DFT results

| Crystal | Symmetry | Theory | Directionally averaged hole effective mass (harmonic mean) [m_e] |
|---|---|---|---|
| Al2GaYN4 | No. 111 | RPBE | 1.536 |